{"formula": "alpha-Al₂O₃", "case": "substitutional vanadium impurity at the Al site, charge 0, spin 1, about C3 symmetry, nucleus: Al with 6 O at 1.85 to 1.97 Å, 2.81 Å from the atom with the most spin, mean of 3 alike", "xc": "hybrid DFT (HSE06)", "²⁷Al quadrupolar coupling constant [MHz]": 1.71, "quadrupolar asymmetry parameter ηQ": 0.67, "site spin magnetisation (Voronoi-cell integration) [electrons]": 0.002, "s-projected spin magnetization within the atom's PAW sphere [electrons]": 0.001}
{"formula": "wurtzite AlN", "sg": "P6₃mc", "case": "Mg_Al-Ca_Al associate, charge +1, spin 3/2, about Cs symmetry, nucleus: Al with 4 N at 1.86 to 1.91 Å, 3.91 Å from the atom with the most spin, mean of 2 alike", "xc": "DD-PBE0 on HSE06 geometries", "remark": "a state with opposed spins is lower; the ground state is unsure", "²⁷Al quadrupolar coupling constant [MHz]": 6.71, "site spin magnetisation (Voronoi-cell integration) [electrons]": -0.004}
{"formula": "zircon (ZrSiO₄)", "case": "V_O-Al_Si associate, charge +2, spin 1/2, about C1 symmetry, nucleus: Al with 4 O at 1.69 to 1.85 Å, part of the defect, 2.83 Å from the atom with the most spin", "xc": "DD-PBE0 on HSE06 geometries", "²⁷Al quadrupolar coupling constant [MHz]": -18.8, "site spin magnetisation (Voronoi-cell integration) [electrons]": -0.001}